Formula	System	Functional	Remark	Bader charge of Rh (ground state) [e]	Bader charge of Rh (with the core hole, counting its charge) [e]
bare Rh(111)	surface Rh atom (bonded to H and 9 Rh, and to C of the adsorbate; 0.1 Å above the adsorbate-free surface's top heavy atom) beside reacted CH2 (split into CH (on Rh) and H (on Rh)), coverage 1.01 per nm²	r²SCAN on r²SCAN+rVV10 geometries	other products may be lower	0.11	-0.03